- a-GaZnO (Ga:Zn = 1:5), Zn atom (bonded to 4 O; 3.95 Å from the defect) at interstitial H (charge -1; as a hydroxyl; nearest metals Zn at 2.5 Å, Zn at 2.6 Å, Zn at 2.7 Å, Zn at 2.8 Å and Zn at 2.9 Å): DFT-r2SCAN (remark: not checked against measurements; a learned potential made the glass; metals trap two of the electrons, and in HSE06 such forms are almost never as stable as charge +1; includes a lasting rearrangement of the glass; without the cell's charged background, about 0.2 eV higher per unit of positive charge; with the core hole its sign may differ) initial-state Zn 1s binding-energy shift (relative to its element's mean in the defect-free film) 0.06 eV, initial-state Zn 1s binding-energy shift (relative to the same atom without the defect) 0.28 eV
- a-InZnO (In:Zn = 1:2), Zn atom (bonded to 4 O; 2.89 Å from the defect) at an O vacancy (charge 0; the missing O was bonded to 2 In and 1 Zn; nearest metals In at 1.6 Å, Zn at 1.6 Å, In at 2.1 Å, Zn at 2.9 Å and Zn at 3.2 Å): DFT-r2SCAN (remark: not checked against measurements; a learned potential made the glass; with the core hole its sign may differ) initial-state Zn 1s binding-energy shift (relative to its element's mean in the defect-free film) -0.04 eV, initial-state Zn 1s binding-energy shift (relative to the same atom without the defect) 0.13 eV